## CN₅Zr₆ [C2/m]
r2SCAN meta-GGA results
bulk resistivity at room temperature: 17.0 micro-ohm cm

## BaLa₃Se₄ [P6₃/mmc]
r2SCAN meta-GGA results
bulk resistivity at room temperature: 41.8 micro-ohm cm

## LiBa2Cu [P63/mmc]
DFT (PBEsol) results
bulk resistivity at room temperature: 65.7 micro-ohm cm

## Ag₁₀Al₂Ca [Fmmm]
DFT (PBEsol) results
bulk resistivity at room temperature: 9.6 micro-ohm cm

## Pd₄Sr₂Tl₃ [Cmce]
r2SCAN meta-GGA results
bulk resistivity at room temperature: 43.2 micro-ohm cm

## Cu₃La₂Pd [Fmmm]
r2SCAN meta-GGA results
bulk resistivity at room temperature: 36.2 micro-ohm cm

## Bi₃O₂Sr₇ [I4/mmm]
r2SCAN meta-GGA results
bulk resistivity at room temperature: 95.1 micro-ohm cm

## BrN₃Pr₄ [P6₃/mmc]
r2SCAN meta-GGA results
bulk resistivity at room temperature: 334.4 micro-ohm cm

## Dy2PdCu [P21/m]
r2SCAN meta-GGA results
bulk resistivity at room temperature: 22.8 micro-ohm cm

## LiTiPd6 [Fm-3m]
DFT (PBEsol) results
bulk resistivity at room temperature: 19.3 micro-ohm cm

## InMg₂N [P6₃/mmc]
r2SCAN meta-GGA results
bulk resistivity at room temperature: 41.8 micro-ohm cm

## NiZnZr₄ [I422]
DFT (PBEsol) results
bulk resistivity at room temperature: 125.1 micro-ohm cm

## CGeHf₃ [Cmcm]
r2SCAN meta-GGA results
bulk resistivity at room temperature: 28.4 micro-ohm cm

## Al₃RhTb₂ [P6₃/mmc]
r2SCAN meta-GGA results
bulk resistivity at room temperature: 57.4 micro-ohm cm

## AlN₂Zr₄ [Cmcm]
r2SCAN meta-GGA results
bulk resistivity at room temperature: 41.1 micro-ohm cm

## CuHo₂Ir [P2₁/m]
r2SCAN meta-GGA results
bulk resistivity at room temperature: 36.7 micro-ohm cm